a wurtzite-phase Ga$_{0.67}$Sc$_{0.33}$N (0001) layer between two grounded Zr-terminated ZrN (111) contacts (8 cation planes thick, ordered alloy with zigzag chains of the rarer cation, rock-salt ZrN strained to fit the film, single domain, at the interface that the polarization points toward) was studied in r2SCAN+rVV10 (remark: not checked against measurements; an interface reacted), where its surface density of contacts between the film's Sc and the electrode's Zr equals 10.6 per nm², its minimum distance between Sc in the film and Zr in the electrode equals 3.54 Å and its mean contact distance between the film's scandium and the electrode's zirconium atoms equals 3.61 Å.